Computed values

Calculations on the Ga_As defect near the Al2O3-on-In0.5Ga0.5As(110) interface (3.1 Å deep in In0.5Ga0.5As, measured from interface 1 (upper (110) face of In0.5Ga0.5As against Al2O3), 2 Ga + 2 In neighbours) with DFT-r2SCAN (remark: one site in one model; shallow levels aren't counted) yield a sole stable charge state within the In0.5Ga0.5As band gap of 0.00 e.